Computed values

OsP<sub>4</sub> in C222<sub>1</sub>, #20 by r2SCAN => V/N 15.6 Å^3/atom
BeHF in Cmce, #64 by r²SCAN+rVV10 => V/N 10.3 Å^3/atom
Ba2(CN2)Cl2 in Cmce by PBE => V/N 21.4 Å^3/atom
RuIrF<sub>8</sub> in C2, #5 by r²SCAN+rVV10 => V/N 12.4 Å^3/atom
Sr<sub>2</sub>BiFeO<sub>6</sub> in C2/m, #12 by r2SCAN => V/N 13.2 Å^3/atom
RuVAsO6 in P42nm by r2SCAN => V/N 9.9 Å^3/atom
Ca3Zn in Cmcm by r2SCAN => V/N 34.4 Å^3/atom
Ba<sub>3</sub>Au in P6<sub>3</sub>/mcm, #193 by PBEsol => V/N 48.8 Å^3/atom